DFT results

compound, space group, functional, result
monoclinic GeSiON2, P21, r²SCAN, average volume of germanium atoms by Bader partitioning 8.2 Å^3; average volume of silicon atoms by Bader partitioning 3.1 Å^3; average volume of oxygen atoms by Bader partitioning 18.3 Å^3; average volume of nitrogen atoms by Bader partitioning 17.0 Å^3
monoclinic Rh2Pt6Zn, C2/m, r²SCAN, average volume of rhodium atoms by Bader partitioning 13.8 Å^3; average volume of platinum atoms by Bader partitioning 15.9 Å^3; average volume of zinc atoms by Bader partitioning 9.9 Å^3
W2Mn3Si, R-3m, r²SCAN, average volume of tungsten atoms by Bader partitioning 15.8 Å^3; average volume of manganese atoms by Bader partitioning 10.6 Å^3; average volume of silicon atoms by Bader partitioning 12.8 Å^3
tetragonal MnFeN2, I-42d, r²SCAN, average volume of manganese atoms by Bader partitioning 9.0 Å^3; average volume of iron atoms by Bader partitioning 9.7 Å^3; average volume of nitrogen atoms by Bader partitioning 12.2 Å^3
orthorhombic V4CoPt5, Pmmm, r²SCAN, average volume of vanadium atoms by Bader partitioning 9.7 Å^3; average volume of cobalt atoms by Bader partitioning 10.7 Å^3; average volume of platinum atoms by Bader partitioning 18.2 Å^3
rhombohedral MgAu6Zn8, R-3, r²SCAN, average volume of magnesium atoms by Bader partitioning 5.9 Å^3; average volume of gold atoms by Bader partitioning 23.7 Å^3; average volume of zinc atoms by Bader partitioning 14.2 Å^3
HoNiAl, P-62m, r²SCAN, average volume of holmium atoms by Bader partitioning 16.2 Å^3; average volume of nickel atoms by Bader partitioning 22.6 Å^3; average volume of aluminum atoms by Bader partitioning 14.1 Å^3
trigonal Mg5TeSe4, P3m1, r²SCAN+rVV10, average volume of magnesium atoms by Bader partitioning 6.9 Å^3; average volume of tellurium atoms by Bader partitioning 53.9 Å^3; average volume of selenium atoms by Bader partitioning 46.4 Å^3
NaLi3Ru2O6, C2/m, r²SCAN, average volume of sodium atoms by Bader partitioning 6.7 Å^3; average volume of lithium atoms by Bader partitioning 3.0 Å^3; average volume of ruthenium atoms by Bader partitioning 10.7 Å^3; average volume of oxygen atoms by Bader partitioning 12.7 Å^3
Tb3Ir4Ge13, Pm-3n, r²SCAN, average volume of terbium atoms by Bader partitioning 16.1 Å^3; average volume of iridium atoms by Bader partitioning 20.6 Å^3; average volume of germanium atoms by Bader partitioning 17.9 Å^3
NaAgCdF4, Imma, r²SCAN, average volume of sodium atoms by Bader partitioning 7.9 Å^3; average volume of silver atoms by Bader partitioning 24.0 Å^3; average volume of cadmium atoms by Bader partitioning 14.7 Å^3; average volume of fluorine atoms by Bader partitioning 15.8 Å^3
orthorhombic PdAu2Zn6, Immm, r²SCAN, average volume of palladium atoms by Bader partitioning 18.8 Å^3; average volume of gold atoms by Bader partitioning 22.2 Å^3; average volume of zinc atoms by Bader partitioning 13.8 Å^3
orthorhombic Hf2PdZnGe2, Pmc21, r²SCAN, average volume of hafnium atoms by Bader partitioning 14.9 Å^3; average volume of palladium atoms by Bader partitioning 18.7 Å^3; average volume of zinc atoms by Bader partitioning 13.8 Å^3; average volume of germanium atoms by Bader partitioning 19.1 Å^3
monoclinic C6H6N2O8U, Pc, r²SCAN+rVV10, average volume of uranium atoms by Bader partitioning 14.9 Å^3; average volume of carbon atoms by Bader partitioning 7.2 Å^3; average volume of oxygen atoms by Bader partitioning 16.3 Å^3; average volume of nitrogen atoms by Bader partitioning 14.4 Å^3; average volume of hydrogen atoms by Bader partitioning 2.9 Å^3
C3H5N5O2, C2/c, r²SCAN+rVV10, average volume of carbon atoms by Bader partitioning 6.0 Å^3; average volume of hydrogen atoms by Bader partitioning 3.6 Å^3; average volume of oxygen atoms by Bader partitioning 17.5 Å^3; average volume of nitrogen atoms by Bader partitioning 13.2 Å^3
monoclinic AgCu4(AsO4)3, C2/c, r²SCAN+U, average volume of silver atoms by Bader partitioning 18.1 Å^3; average volume of copper atoms by Bader partitioning 10.4 Å^3; average volume of arsenic atoms by Bader partitioning 7.5 Å^3; average volume of oxygen atoms by Bader partitioning 13.3 Å^3
Heusler Co2TaAl, -, r²SCAN, average volume of cobalt atoms by Bader partitioning 15.8 Å^3; average volume of tantalum atoms by Bader partitioning 13.8 Å^3; average volume of aluminum atoms by Bader partitioning 6.5 Å^3
orthorhombic PbZnNiO4, Imma, r²SCAN+U, average volume of lead atoms by Bader partitioning 13.3 Å^3; average volume of zinc atoms by Bader partitioning 11.4 Å^3; average volume of nickel atoms by Bader partitioning 8.9 Å^3; average volume of oxygen atoms by Bader partitioning 12.7 Å^3
tetragonal MnFeRu4Ga2, P4/mmm, r²SCAN, average volume of manganese atoms by Bader partitioning 9.7 Å^3; average volume of iron atoms by Bader partitioning 10.0 Å^3; average volume of ruthenium atoms by Bader partitioning 16.0 Å^3; average volume of gallium atoms by Bader partitioning 11.0 Å^3
rhombohedral LiErS2, R-3m, r²SCAN, average volume of lithium atoms by Bader partitioning 3.9 Å^3; average volume of erbium atoms by Bader partitioning 14.4 Å^3; average volume of sulfur atoms by Bader partitioning 30.6 Å^3
orthorhombic Sc2ZrN, Immm, r²SCAN, average volume of scandium atoms by Bader partitioning 14.3 Å^3; average volume of zirconium atoms by Bader partitioning 30.4 Å^3; average volume of nitrogen atoms by Bader partitioning 14.4 Å^3
monoclinic CeSe2I2, C2/m, r²SCAN+rVV10, average volume of cerium atoms by Bader partitioning 19.5 Å^3; average volume of selenium atoms by Bader partitioning 33.2 Å^3; average volume of iodine atoms by Bader partitioning 46.0 Å^3
Fe2AuO, Ima2, r²SCAN, average volume of iron atoms by Bader partitioning 10.3 Å^3; average volume of gold atoms by Bader partitioning 22.6 Å^3; average volume of oxygen atoms by Bader partitioning 10.2 Å^3
ZnSc2S4 thiospinel, -, r²SCAN, average volume of zinc atoms by Bader partitioning 13.6 Å^3; average volume of scandium atoms by Bader partitioning 10.0 Å^3; average volume of sulfur atoms by Bader partitioning 27.7 Å^3